Calculated properties

r²SCAN gives a 2D slab of SnBiSbTe4 an E_vac − E_CBM of 4.24 eV.
r2SCAN+D3(BJ) gives a 2D slab of HfTi2Se6 in P-31m (1 layer) a cleaving energy of 0.39 J m⁻².